a-WO₃, reaction W-O + H2 → W-H + H-O of one molecule with one W-O bond, in the product state after cleavage of one typical W–O bond (length 1.83 Å, W–O–W angle 112°, W center bound to 6 O, departing O to 2 W) / r²SCAN+rVV10 (remark: a learned potential made the glass; its cells are open ones, with large voids; reducing the cations instead may be far more favourable; the attacked bond doesn't fully break) / Bader charge on W at the site of attack: 2.78 e / net Bader charge on the departing O: -1.27 e / Bader charge of the molecule-derived attacking H: -0.22 e / Bader charge on the transferred H atom: 0.69 e